Simulation summary

| Formula | Space group | System | Method | Remark | Result |
|---|---|---|---|---|---|
| Cr3Si-type AlMo3 | - | Zr substituting for Al, 1/8 substitution | PBEsol | - | substitution energy 1.88 eV |
| Cr4Ni | Fmmm | (001) surface, 9.9 Å film | HSE06 | - | computed bandgap 0.00 eV |
| Ir4Sn7Zn | Immm | close dopant pair | PET-MAD-S 1.6 (machine-learned potential) | - | binding energy E_b of the defect pair (negative for attraction) 0.081 eV |
| Cr3Pd7 | C2/m | - | vdW-DF2 | not the ground state; doubtful: it includes the strain energy of another functional's geometry | ΔH_f 0.05 eV per atom |
| BiO6SnSr2 | Fm-3m | - | OFR2 | - | ΔH_f -2.01 eV per atom |
| V7Rh | Im-3m | neutral V vacancy (next to 2 Rh and 6 V), 32-atom cell | r2SCAN | - | density of electronic states g(E) within roughly 0.4 eV on either side of the Fermi level 1.190 states/eV per atom |
| MnSb2 | Pa-3 | (111)-oriented surface, slab thickness = 11.2 Å | vdW-DF-cx | - | magnetization M 0.98 Bohr magnetons per atom |
| Bi3O4S8Sb5 | Imm2 | - | rev-vdW-DF2 | - | ΔH_f -0.77 eV per atom |
| C2N2Nb3Ti | I4/mmm | - | OFR2 | doubtful: it includes the strain energy of another functional's geometry | ΔH_f -1.13 eV per atom |
| CaCuLaTe3 | P2_1/m | (001)-oriented surface, slab thickness = 9.6 Å | r²SCAN+rVV10 | - | valence band maximum below the vacuum level 4.67 eV |
| Hg3ZnTe4 | R3m | (11-20) surface, 9.1 Å film | HISS | - | computed smallest valence-to-conduction band gap at the same k-point 1.778 eV |
| TeZr | P-6m2 | Sc substituting for Zr, 1/18 substitution | r2SCAN | - | density of electronic states g(E) within roughly 0.4 eV on either side of the Fermi level 0.297 states/eV per atom |
| NbReS4 | P-1 | nanosheet, 1-layer slab | HSEsol | - | valence band maximum below the vacuum level 6.37 eV |
| Al3GaLa2Zn4 | C222 | Y substituting for La, 1/6 substitution | HSE06 | - | substitution energy 0.45 eV |
| Au2Cu | I4/mmm | (001)-oriented surface, slab thickness = 16.5 Å | r²SCAN+SOC | - | workfunction 5.00 eV |
| thortveitite-type In2Ge2O7 | C2/m | W substituting for In, 1 in 6 | r2SCAN | - | substitution energy 2.02 eV |
| Bi5S2SbTe7 | Cm | nanosheet, N = 2 layers | r²SCAN+D3(BJ) | - | energy of cleavage 0.31 J/m2 |
| AlAs4In6P3 | Cm | neutral missing In atom (site 4 of 6), 42 atoms/cell | r²SCAN+rVV10+SOC | doubtful: the cells may differ in a second way, such as a distortion that only some of them made, so their differences needn't come from the stated change | density of electronic states g(E) within roughly 0.4 eV on either side of the Fermi level 0.411 states/eV per atom |
| BaMg2PtSi | I4mm | - | r2SCAN | - | density of electronic states g(E) within roughly 0.4 eV on either side of the Fermi level 0.383 states/eV per atom |
| NTi3Zn | Cmcm | - | r2SCAN | - | density of electronic states g(E) within roughly 0.4 eV on either side of the Fermi level 0.653 states/eV per atom |
| AuKRbSb | Ama2 | neutral Au-on-Sb antisite, 32 atoms/cell | HSE06 | - | computed largest spacing between adjacent energy levels near the Fermi level 0.796 eV; computed energy gap between occupied and unoccupied states 0.796 eV |
| BiCuSr | R3m | Ni substituting for Cu (7-fold site), 1/8 substitution | PET-OMat-S (machine-learned potential) | - | substitution energy 0.35 eV |
| Cl3CsSr | P4/mbm | Br substituting for Cl (2-fold site), 1/18 substitution | MACE-MPA-0 (machine-learned potential) | - | substitution energy 0.41 eV |
| Na2SrSnCl6 | R3 | neutral Na vacancy (site 1 of 2), 30-atom cell, from the pure elements | PBEsol | - | formation enthalpy 3.41 eV |